| crystal | system | theory | remark | result |
|---|---|---|---|---|
| near-interface Si dangling bond backed by three N, Si₃N₄ on the polar faces of GaN | 1.0 Å into the amorphous Si3N4 from interface 2, the N face, (000-1), of GaN against Si3N4, total charge 0, reaction: Si-H + H′2 → Si-H′ + HH′ | DFT-HSE06 | one path at one site in one model; not checked against measurements | EIS − [E(neutral passivated site) + E(H₂, gas)] 0.89 eV; transition-state energy relative to the isolated neutral passivated site and gas-phase H₂ 2.70 eV; final-state energy relative to the isolated neutral passivated site and gas-phase H₂ 0.21 eV |
| an Al dangling bond (backed by three N) near the interface of Si3N4 on the polar faces of Al0.25Ga0.75N | 0.7 Å into the Al0.25Ga0.75N from interface 1, the metal face, (0001), of Al0.25Ga0.75N against Si3N4, total charge 0, reaction: Al-H + H′2 → Al-H′ + HH′ | DFT-HSE06 | one path at one site in one model; not checked against measurements | EIS − [E(neutral passivated site) + E(H₂, gas)] 0.84 eV; final-state energy relative to the isolated neutral passivated site and gas-phase H₂ 0.84 eV |